Simulation summary

We ran PBE0-D3(BJ)//ωB97X-D3(BJ) on the gas-phase dissociative electron attachment e⁻ + AlMe(vinyl) → Al(vinyl) + CH3⁻ (remark: not checked against measurements) and found that its Eth (thermochemical, 0 K) is 2.03 eV.

We ran PBE0-D3(BJ)//ωB97X-D3(BJ) on the gas-phase ion-pair formation e⁻ + CuCl(py) → CuCl⁻ + pyridine⁺ + e⁻ (py: pyridine) (remark: not checked against measurements) and found that its Eth (thermochemical, 0 K) is 9.48 eV.